## tetragonal Mg2HgZn2Se5 (space group I-4m2)
r²SCAN results
atomic volume: 25.4 Å^3/atom